Calculated properties

When In$_5$N$_2$P$_3$ in Cm, No. 8 is calculated with SevenNet-l3i5 (machine-learned potential) (remark: without LO-TO splitting), the maximum zone-center phonon frequency (no LO-TO splitting) is 447 cm-1.
When Y2ZnSn in P21/m is calculated with PBEsol (remark: without LO-TO splitting), the maximum zone-center phonon frequency (no LO-TO splitting) is 187 cm-1.
We ran SevenNet-0 (machine-learned potential) on LaNiCuAl2 in P4/nmm (remark: without LO-TO splitting) and found that its maximum zone-center phonon frequency (no LO-TO splitting) is 290 cm-1.
When the strontium tungsten oxide SrW$_2$O$_6$ in C2/m, No. 12 is calculated with PBEsol (remark: without LO-TO splitting), the maximum zone-center phonon frequency (no LO-TO splitting) is 763 cm-1.
When the vanadium aluminum nitride V$_2$AlN in R-3m, No. 166 is calculated with PBEsol (remark: without LO-TO splitting), the maximum zone-center phonon frequency (no LO-TO splitting) is 668 cm-1.
When Hf$_2$Nb$_2$CN$_2$ in Imm2, No. 44 is calculated with PET-OMat-S (machine-learned potential) (remark: without LO-TO splitting), the maximum zone-center phonon frequency (no LO-TO splitting) is 598 cm-1.
We ran PET-MAD-S 1.6 (machine-learned potential) on the Ru-Ir compound Ru$_5$Ir$_4$ in I4/mmm, No. 139 (remark: without LO-TO splitting) and found that its maximum zone-center phonon frequency (no LO-TO splitting) is 216 cm-1.
We ran PBEsol on the strontium molybdenum nickel phosphide SrMoNiP$_2$ in I-4m2, No. 119 (remark: without LO-TO splitting) and found that its maximum zone-center phonon frequency (no LO-TO splitting) is 420 cm-1.
When the hafnium zirconium titanium nitride HfZr$_2$TiN$_2$ in Amm2, No. 38 is calculated with PBEsol (remark: without LO-TO splitting), the maximum zone-center phonon frequency (no LO-TO splitting) is 573 cm-1.
We ran PET-MAD-S 1.6 (machine-learned potential) on the scandium indium nitride Sc$_2$InN in P6$_3$/mmc, No. 194 (remark: without LO-TO splitting) and found that its maximum zone-center phonon frequency (no LO-TO splitting) is 434 cm-1.
We ran PET-OMat-S (machine-learned potential) on the silver zinc indium telluride AgZnInTe$_3$ in Cm, No. 8 (remark: without LO-TO splitting) and found that its maximum zone-center phonon frequency (no LO-TO splitting) is 174 cm-1.
We ran PBEsol on the Mg-Pd-Au compound MgPdAu$_6$ in Fmmm, No. 69 (remark: without LO-TO splitting) and found that its maximum zone-center phonon frequency (no LO-TO splitting) is 240 cm-1.